Calculations on a Ti_Sb center (site 2 of 3) in a sheet of ScSb3Se2Te4 (1 in 6) with WC (remark: doubtful) yield a work function of 4.2 eV.
Calculations on the (110) facet of chalcopyrite AgGaS2 (space group I-42d) (10.0 Å film) with PET-OMAD-S+D3(BJ) (machine-learned potential) yield a surface energy of 0.7 J/m2.
Calculations on a Nb_Cu (q = 0) center in NbCu2 (space group Fd-3m) (24-atom cell) with rev-vdW-DF2 yield a density of states within about 0.4 eV of the Fermi level of 1.039 states/eV per atom.
With HSE, we obtain for the (111) facet of diamond cubic Si (space group Fd-3m) (6.3 Å film, hydrogen-capped) an electron affinity of 3.2 eV.